First-principles data

Task: estimate the anisotropic Eliashberg theory in PBEsol result for AgAu4 in I4/m.
Answer: anisotropic Eliashberg Tc 0.0 K